CaBi₄S₇ in C2/m | r²SCAN+rVV10 | total magnetic moment per atom 0.0 μB per atom
Sc6GeSe5 in C2/m | PBEsol | total magnetic moment per atom 0.0 μB per atom
TaMoTe₄ in Pmn2₁ | optB86b-vdW | total magnetic moment per atom 0.0 μB per atom
SrSmCoO₄ in I4mm | r²SCANh (remark: 4f moments left out) | total magnetic moment per atom 0.0 μB per atom
As2TeSe2 in C2/m | r2SCAN | total magnetic moment per atom 0.0 μB per atom
La₄S₃ in I4̄3d | r2SCAN | total magnetic moment per atom 0.0 μB per atom
HfS₂Cl₂ in C2/m | r²SCAN+D4 | total magnetic moment per atom 0.0 μB per atom
HfFeAl in Cmcm | r2SCAN | total magnetic moment per atom 0.0 μB per atom